## diamond cubic Si in Fd-3m, defect pair of zinc on a lattice site and zinc on a lattice site, charge +1, spin 1/2, about C2h symmetry, nucleus: Si with 3 Si at 2.34 to 2.36 Å and 1 Zn at 2.37 Å, with the most spin, mean of 2 alike
DD-PBE0 on HSE06 geometries results
remark: probably depends on the cell's size; sensitive to the k-mesh; the isotropic part lacks core polarization
Si-29 contact hyperfine constant: -26.2 MHz
²⁹Si anisotropic hyperfine parameter b (with A∥ = a + 2b): -13.0 MHz